Calculations on MoRu2Ni [P4/mmm, no. 123] with DFT (LDA) yield a lowest optical phonon at the zone centre (negative if imaginary) of 133.5 cm⁻¹.